DFT results

- Li2BaMg2Ge2 [R-3m]: r2SCAN+rVV10 magnetic moment per atom 0.00 μB per atom
- Ba5Nb4O15 [P-3m1], gap: HSE06, wavelength: 589, thickness: 500: r2SCAN with independent particles and HSE06's gap, where absorption reaches 1 per μm (remark: 0.41 eV above the gap) photon energy at α = 1 × 10⁴ cm⁻¹ 4.56 eV
- CuAlTeSe [I2_12_12_1]: HSE06 hybrid DFT calculated min. direct gap 1.83 eV, calculated band gap with SOC 1.68 eV
- Fe2Co5Be [Pbam]: r2SCAN meta-GGA ρ 8.03 g/cm^3, E_compound − E_competing phases 107 meV per atom, atomisation energy per atom 4.64 eV atom⁻¹, total density of states (TDOS) at EF 0.66 per eV per atom